Calculated properties

Ti2Te (space group I4/mmm, No. 139) was studied in r2SCAN meta-GGA, where its DOS at E_F equals 0.65 per eV per atom.
Within r2SCAN meta-GGA, PdLa4C (space group C2/c, No. 15) is found to have a DOS at E_F of 0.87 per eV per atom.